{"compound": "reaction Ni(iPr-dad)2(g) + AlH3(N(CH3)3)(g) → NiAl(s) + 2 iPr-dad(g) + N(CH3)3(g) + 3/2 H2(g)", "system": "iPr-dad: 1,4-diisopropyl-1,4-diazabutadiene", "method": "ωB97M-V with measured sublimation enthalpies and rev-vdW-DF2's formation energy of the solid", "remark": "this method missed its lab check", "enthalpy change of the reaction at 298 K [eV]": -1.01}
{"compound": "zinc-blende InP", "space_group": "F4̄3m", "system": "Mg-for-In substitution next to an O-for-P substitution (MgIn–OP), charge 0, C3v symmetry, local vibrational mode: the 3rd highest of 4, shared by the defect's Mg and O, in a phonon gap", "method": "HSE06 at r2SCAN's lattice", "remark": "its lab check passed, but had no case like this", "ω_harm (64-site cell, 1 k-point) [cm⁻¹]": 214}
{"compound": "ferroelectric LiNbO3", "space_group": "R3c", "system": "Pd on Li's site", "method": "r²SCAN", "remark": "this charge state isn't settled", "Bader charge of the Pd atom in charge state +5 [e]": 1.67, "Bader charge of the Pd atom in charge state +4 [e]": 1.61}
{"compound": "SiH(NMe2)3 adsorbed on hydroxylated rutile SnO2(110), with 4.7 terminal OH and 4.7 bridging OH per nm²", "system": "coverage 0.78 per nm², reacted: its Si on 1 O, rearranged, and in the adsorbate 1 Si-H bond opened and 1 N-H bond formed", "method": "RPBE-D3//r2SCAN+rVV10", "remark": "not checked against measurements; electrons probably enter the slab's conduction band, so it's sensitive to the cell and method; depends on the slab's thickness; other products may be lower", "ΔE_ads, reactive, from the gas phase (exothermic < 0) [eV]": -1.66}
{"compound": "CH₂N(CH₂)CH₂CH₂N* → CH₂N(CH)CH₂CH₂N* + H* on Co/Si-terminated CoSi₂(110)", "method": "harmonic transition-state theory on r2SCAN+rVV10//rev-vdW-DF2", "remark": "the same calculation in rev-vdW-DF2 missed its lab check on barriers", "log10 of the forward rate constant in s⁻¹ at 200 °C": 8.9, "log10 of the forward rate constant in s⁻¹ at 300 °C": 9.7, "log10 of the forward rate constant in s⁻¹ at 400 °C": 10.3, "lg(k_rev/s⁻¹) at 300 °C, site-normalised, unit coverages": 8.8}
{"compound": "In-Ga-Zn oxide (amorphous, 2:3:1 metal atomic ratio)", "system": "O atom (bonded to 1 In and 2 Ga at 1.84 to 2.20 Å), melt-quench model no. 7, without defects", "method": "HSE06 on r2SCAN geometries", "remark": "such values missed their lab check; a learned potential made the glass", "C_Q(¹⁷O) [MHz]": 4.75}
{"compound": "one B atom on free-standing monolayer 1H-WSe₂ with two Se vacancies, one in each face and as close as they can be", "system": "translocation transition state", "method": "r2SCAN+rVV10", "remark": "bonds of the sheet break open", "highest harmonic wavenumber of the guest with the sheet frozen [cm⁻¹]": 835, "2nd highest harmonic vibrational frequency of the guest (sheet fixed) [cm⁻¹]": 701, "harmonic wavenumber of the guest with the sheet held still, 3rd highest mode, negative if imaginary [cm⁻¹]": -302}
{"compound": "the gas-phase ligand exchange Ru(dmpd)2 + AlCl3 → Ru(dmpd)Cl + Al(dmpd)Cl2", "system": "dmpd: 2,4-dimethylpentadienyl", "method": "ωB97M-V//ωB97X-D3(BJ)", "Eckart tunnelling correction κ for the highest-energy TS at 100 °C": 1, "Eckart tunnelling correction κ for the highest-energy TS at 200 °C": 1, "Eckart tunnelling correction κ for the highest-energy TS at 300 °C": 1, "Eckart tunnelling correction κ for the highest-energy TS at 400 °C": 1}
{"compound": "PtAl2", "space_group": "Fm-3m", "system": "interstitial Cl, Cl takes a site of Pt and pushes that atom out, under 1 bar each of HCl and H2, if no compound forms", "method": "RPBE on rescaled r2SCAN geometries", "remark": "not checked against measurements; the lowest interstitial has a host atom off its site, which may take a high barrier to reach; in the undisturbed crystal it would dissolve less, bind to vacancies much more strongly and perhaps move faster", "log₁₀ solubility of Cl (Cl/host atomic ratio) at 100 °C": -27.5, "log₁₀ solubility of Cl (Cl/host atomic ratio) at 400 °C": -16.9, "log₁₀ solubility of Cl (Cl/host atomic ratio) at 800 °C": -12.0}
{"compound": "gas-phase dissociative ionization e⁻ + GaCl2(hmds) → GaCl(hmds) + Cl⁺ + 2 e⁻", "system": "hmds: bis(trimethylsilyl)amido", "method": "B2GP-PLYP-D3(BJ)//ωB97X-D3(BJ)", "remark": "not checked against measurements", "thermodynamic threshold energy at 0 K [eV]": 17.19}
{"compound": "orthorhombic Hf₀.₅Zr₀.₅O₂(100)/amorphous Al₂O₃ stack", "system": "Hf atom (bonded to 6 O at 2.08 to 2.34 Å; 2.1 Å from the defect's centre; 1.1 Å into the orthorhombic Hf0.5Zr0.5O2 from the interface) at an O vacancy (charge -1; spin moment 1 μB; at the interface) in a stack", "method": "PBEsol ΔSCF on HSE06 geometries", "remark": "atoms' shifts narrowly missed their lab check; one small model of the interface; the alloy is an ordered stand-in; the mean of any spin-split line; includes a move of the unpaired electrons, which photoemission may not show; the frozen core made Hf's shifts 21% too large in test molecules", "EB(Hf 4f, with defect) − EB(Hf 4f, same atom without defect) [eV]": -1.18}
{"compound": "Ga-doped wurtzite Zn₀.₆₇Mg₀.₃₃O with Ga on 4.17% of cation sites and charge-compensating vacancies on 2.08% of cation sites", "system": "fully relaxed Zn₂₉Mg₁₆Ga₂O₄₈ supercell, one special quasi-random structure", "method": "LDA", "remark": "not checked against measurements", "thickness coupling coefficient kt² [%]": 13.5}
{"compound": "CH₃* on Al/Ir-terminated IrAl(110) precovered with 9.8 F*/nm²", "system": "in-plane cell area 1.02 nm²", "method": "rev-vdW-DF2", "remark": "the surface itself rearranges; the layer rearranges into a higher form than its reference, and a lower one may exist; an adsorbed state may be short-lived; the layer has a lower arrangement that the search missed; the search may have missed a lower arrangement of the layer; may include a further rebuilding of the surface", "net atoms-in-molecules (AIM) charge of the adsorbate [e]": -0.27, "work function change upon adsorption, ΔΦ [eV]": 0.01, "maximum harmonic vibrational wavenumber of the adsorbate [cm⁻¹]": 3047}
{"compound": "wurtzite GaN", "space_group": "P63mc", "system": "Mn on Ga's site next to Sn on Ga's site, in its lowest form at each charge", "method": "DD-r2SCAN", "remark": "not checked against measurements", "V_rel (q = 0) [Å3]": 10.6, "dE_f/dε for biaxial strain in the (001) plane, tension positive, q = 0 [meV/%]": -213, "strain derivative of the defect formation energy for uniaxial stress along [100] (tensile strain positive), charge state 0, minimum over defect orientations [meV/%]": -76, "maximum ∂E_form/∂ε over orientations, uniaxial tension along [100] with lateral relaxation, charge state 0 [meV/%]": -65}
{"compound": "Si(100)-(2×1), with one H on each dimer atom", "system": "Cl atom (bonded to Nb; Cl-Nb 2.26 Å) of intact adsorbed NbCl5, coverage 0.85 per nm²", "method": "HSE06 ΔSCF on r2SCAN+rVV10 geometries", "remark": "not checked against measurements; less sure, as electrons probably drifted into a level that the hole pulls down", "Cl 2p3/2 CLS relative to gas-phase NbCl₅ (Cl bonded to Nb, averaged over 5 atoms) [eV]": -1.41}
{"compound": "non-crystalline Ga-Zn oxide of metal composition Ga:Zn = 2:1", "system": "O atom (bonded to 3 Ga at 1.83 to 1.95 Å), melt-quench model no. 6, without defects", "method": "r²SCAN", "remark": "such values missed their lab check; a learned potential made the glass", "C_Q(¹⁷O) [MHz]": 5.83, "ηQ": 0.07}
{"compound": "gas-phase reaction CH2CHNCCH2 → CH2CNH + C2H2", "method": "CCSD(T)//PBE0-D3(BJ)", "remark": "not checked against measurements", "ΔrH(298 K) [kJ/mol]": 136.2}
{"compound": "cleavage of RuF₅* into RuF₄* + F* on a RuAl(100) slab terminated by Al and pre-covered by 4.7 C₂H₅ per nm²", "system": "in-plane cell area 1.07 nm²", "method": "rev-vdW-DF2", "remark": "this method missed its lab check on clean surfaces' barriers; the layer rearranges into a higher form than its reference, and a lower one may exist", "transition-state energy relative to the gas-phase reactant [eV]": -6.95, "ΔΔE_TS (covered − clean, each vs. gas phase) [eV]": 1.33}
{"compound": "O vacancy near the interface of amorphous Al₂O₃ on the (001) surface of bixbyite In₂O₃", "system": "interface 1, depth 3.0 Å into a-Al₂O₃, 3 aluminum neighbors", "method": "r²SCAN", "remark": "one site in one model; not converged with the cell's size; a lower structure may be missing; the same calculation in HSE06 missed its lab check", "effective correlation energy U for defect charge q = +1 [eV]": -2.24}
{"compound": "perovskite (SrTiO₃)_8 containing 6 Sr-site Ba and 6 Ti-site Hf", "system": "1 SQS, σ = 0, Cm, apc ≤ bpc ≤ cpc, monodomain, 0 K, clamped lattice", "method": "PBEsol", "remark": "the same calculation in r2SCAN+rVV10 missed its lab check; the cell is polar, so this may be a frozen ferroelectric's response; omits the quantum motion that keeps real SrTiO3 non-polar", "average static permittivity ⟨εs⟩": 57.2, "static κ along the a axis": 66.0, "zero-frequency dielectric constant for E ∥ b": 66.0, "c-axis static κ": 39.6}
{"compound": "hexagonal La₂O₃", "system": "N-for-O substitution next to a vacant La site (NO–VLa), charge -3, spin 1/2, on the O site with 6 La at a mean 2.73 Å, about C1 symmetry, nucleus: La with 6 O at 2.28 to 2.84 Å and 1 N at 2.73 Å, 2.73 Å from the atom with the most spin, mean of 2 alike", "method": "HSE06", "spin-up minus spin-down electron count in the atom's Voronoi cell [electrons]": -0.002, "d-orbital spin population in the atom's PAW sphere [electrons]": -0.003}
{"compound": "non-crystalline Ga-Zn oxide of metal composition Ga:Zn = 1:1", "system": "O atom (bonded to 2 Ga and 1 Zn at 1.83 to 2.03 Å) (the higher in coupling of 2 such), melt-quench model no. 6, without defects", "method": "HSE06 on r2SCAN geometries", "remark": "such values missed their lab check; a learned potential made the glass", "C_Q(¹⁷O) [MHz]": 5.31}
{"compound": "rhombohedral AlLaO₃", "space_group": "R3̄c", "system": "B-for-O substitution (BO)", "method": "DD-RSH-CAM", "highest stable charge state [e]": 5, "lowest value of q among the stable charge states [e]": -3}
{"compound": "β-Ga₂O₃", "system": "N-for-O substitution next to a vacant Ga site (NO–VGa), 4 O around the Ga site (mean 1.84 Å) and 3 Ga around the O site (mean 1.87 Å), M = 1 μ_B for charge +1, 2 μ_B for charge 0, charge +1 in its metastable form", "method": "HSE06", "remark": "it has rearranged away from the named sites; the same atoms are lower as another defect; one charge is never the lowest (negative U); one vibration describes it poorly; from an extrapolated curve; such values missed their lab check", "Huang–Rhys factor in charge state 0, starting from the geometry of charge state +1": 82}